orthorhombic SnGeSi2O8 (Cmm2), -3% strain along [100], no Poisson relaxation by DFT (LDA) -> calculated smallest direct gap 2.224 eV
orthorhombic Sn3Hf3N8 (Imm2), fixed Sn3Ge3N8 cell by DFT (PBEsol) -> calculated smallest direct gap 1.812 eV
trigonal Ga4Se3S (P3m1) by GW (G₀W₀@PBE) -> calculated smallest direct gap 2.082 eV
monoclinic Na3Y3Se5S (Cm), under 2 GPa by PBE0@PBE -> calculated smallest direct gap 4.017 eV
tetragonal Ag4BN2Cl (P4/mmm) by HSE06@PBE -> calculated smallest direct gap 1.165 eV
cubic GaP (F-43m), fixed InP cell by B3LYP -> calculated smallest direct gap 0.693 eV [experiment: unstrained GaP (zincblende, F-43m): smallest direct gap = 2.78 eV (300 K)]
InGaS2 (P63mc), on the lattice of InGaSe2 by GW (G₀W₀@PBE) -> calculated smallest direct gap 1.241 eV
CSi2O6 (C2) by DFT (PBEsol) -> calculated smallest direct gap 6.334 eV
monoclinic TaNb2VO10 (Pm), [010] axis strained uniaxially by +2% by DFT (PBEsol) -> calculated smallest direct gap 1.580 eV
γ-Ge3N4 (Fd-3m) by HSE06@PBE -> calculated smallest direct gap 3.125 eV
ZrGeO4 (Cmmm) by SCAN -> calculated smallest direct gap 2.007 eV
monoclinic Sc2In2YAlN6 (Cm) by hybrid DFT (HSE06) -> calculated smallest direct gap 2.924 eV
monoclinic Ga2PAs (Cm) by hybrid DFT (HSE06) -> calculated smallest direct gap 2.007 eV [experiment: GaP0.5As0.5 (alloy, F-43m): smallest direct gap = 2.04 eV (polycrystal, 1e+17 carriers per cm³, 300 K, electroreflectance)]
ScInSe2Te, sheet by PW91 -> calculated smallest direct gap 0.929 eV
orthorhombic In4AlP2Sb3 (Imm2) by SCAN (remark: doubtful: the gap is so narrow that the bands may be crossed or inverted) -> calculated smallest direct gap 0.067 eV
wurtzite GaAs (P63mc) by GW (G₀W₀@LDA) -> calculated smallest direct gap 0.946 eV [experiment: GaAs (sphalerite, F-43m): band gap = 1.43 eV (at Γ)]